compound & case & theory & minimum O bond length at the lowest-energy domain-wall site [Å] & Q$_B$(O), lowest-energy site at the wall [e] & shortest oxygen bond in the energetically preferred domain [Å] & net atomic charge of O from Bader analysis, preferred domain [e] \\
\hline
wurtzite AlN with O replacing N at the 180° domain wall on (21-30) & charge state +1, one defect per 83 Å² of an IDB* kinked every 2½ cells, wall step displacing the kinks, +4% biaxial strain perpendicular to the polarization & r²SCAN+rVV10 & 1.98 & -1.79 & 1.95 & -1.79 \\